Computed values

a mean-field microkinetic model on optB88-vdW//rev-vdW-DF2 (worse than guessing on published processes) predicts that thermal ALD of Rh on Rh(111) from Rh(MeCp)(chd), then H2 (doses: 10 Pa for 2 s then 100 Pa for 10 s, with 5 s purges, chd: 1,3-cyclohexadiene) (remark: this model missed its lab check; the model has no sink for the precursor's carbon, so any that stays limits growth; no sign that the precursor is stable) has an upper temperature limit of the ALD window (scanned from 50 to 400 °C) of 400 °C.
a mean-field microkinetic model on optB88-vdW//rev-vdW-DF2 (worse than guessing on published processes) predicts that thermal ALD of ruthenium on (0001)-oriented ruthenium by sequential exposure to Ru(acac)2(CO)2 and N2H4 (doses: 10 Pa for 2 s then 100 Pa for 10 s, with 5 s purges, acac: acetylacetonate) (remark: this model missed its lab check; the model has no sink for the precursor's carbon, so any that stays limits growth; no sign that the precursor is stable) has an upper temperature limit of the ALD window (scanned from 50 to 400 °C) of 400 °C.
a mean-field microkinetic model on optB88-vdW//rev-vdW-DF2 (worse than guessing on published processes) predicts that thermal atomic layer deposition of Ir on the (111) face of iridium by successive exposures to dicarbonyl(cyclopentadienyl)iridium(I), O3 and H2 (doses: 10 Pa for 2 s then 100 Pa for 10 s then 100 Pa for 10 s, with 5 s purges) (remark: this model missed its lab check; the precursor already loosens a ligand as it lands; the model has no sink for the precursor's carbon, so any that stays limits growth; no sign that the precursor is stable; near this end, the outcome rests on a by-product's vapour pressure, which is very unsure) has an upper temperature limit of the ALD window (scanned from 50 to 400 °C) of 400 °C.